First-principles data

When an In atom (neighbours O at 2.09, 2.13, 2.20 and 2.36 Å; H at 2.02 Å; nearest metal Ga at 3.01 Å; 1.76 Å from the defect) with the most spin in its sphere at an O vacancy holding one H (charge 0; as H on metal; the missing O was bonded to 3 In; nearest metals In at 1.8 Å, In at 2.0 Å, In at 2.2 Å, Zn at 3.1 Å and Zn at 3.3 Å) in low-density amorphous InGaZnO<sub>4</sub> (4.75 g/cm³) is calculated with HSE06 on r2SCAN geometries (remark: a learned potential made the glass; it may ionize in a larger cell; this form is never the stable one in HSE06), the net s spin on the atom (in its PAW sphere) is 0.097 electrons, the net p spin on the atom (in its PAW sphere) is 0.057 electrons and the net d spin on the atom (in its PAW sphere) is 0.008 electrons.